{"formula": "cubic BaCl2", "sg": "Fm-3m", "xc": "DFT (LDA)", "remark": "without LO-TO splitting", "highest phonon wavenumber at q = 0 (without LO–TO splitting) [1/cm]": 174}